Computed values

With DFT-r2SCAN, we obtain for Al2B2AsP3 (Pm) a computed band gap of 0.95 eV.
Calculations on orthorhombic CdHg4Se3Te2 (#44) with Stillinger-Weber (force field) yield a G_VRH of 17.93 GPa, an aggregate Young's modulus Y (VRH) of 47.76 GPa, a Poisson's ratio (Voigt–Reuss–Hill average) of 0.332, a longitudinal acoustic velocity (polycrystalline average) of 3.038 km/s, a polycrystalline transverse sound velocity of 1.524 km/s and a θD from elastic constants of 163.3 K.
Calculations on InAlBSb3 (Pmn21) with optPBE-vdW yield a mean atomic volume of 28.0 Å^3/atom.
Calculations on trigonal CsTiO6Cl (#149) ((0001)-plane biaxial strain: +2.4%) with DFT (LDA) yield a computed band gap of 0.96 eV.
With DFT-PBEsol, we obtain for AlSb an orientation-averaged phonon thermal conductivity at 300 K of 41.29 W m⁻¹ K⁻¹ and an average lattice thermal conductivity of the isotopically pure crystal at 300 K of 42.22 W m⁻¹ K⁻¹. In experiments on it, the thermal conductivity is 57 W/(m K) (zincblende, 298 K).
With r2SCAN+D3(BJ), we obtain for rhombohedral Zn7S6Se (#160) a heat of formation of -1.00 eV per atom.
Calculations on rhombohedral LuCuO2 (#166) ((10-10)-plane biaxial strain: +1%) with DFT-HSE06 yield a lattice constant a of 3.434 Å, a cell parameter along the c axis of 17.30 Å, a density of 7.559 g/cc, an average distance from each atom to its closest neighbor of 1.938 Å, a shortest bond length from Cu to its first coordination sphere of 1.837 Å and a d_max from Cu to its first coordination shell of 1.837 Å.
With DFT-r2SCAN, we obtain for ScSnTe (P4/nmm) (+1% biaxial strain in the (001) plane, other dimensions held) a density of electronic states g(E) within roughly 0.2 eV on either side of the Fermi level of 0.471 states/eV per atom, a strain energy of 2.767 meV per atom and an average in-plane normal stress (+ tensile, − compressive) of 1.649 GPa.